- GaAl$_{3}$N$_{4}$ (space group Cm, No. 8), Si at the Al position, Wyckoff position 2a (0.5, 0, 0.5): hybrid DFT (HSE06) trap level E$_{t}$ − E$_{v}$ (1+/0) 4.84 eV, trap depth E$_{c}$ − E$_{t}$ (1+/0) 0.05 eV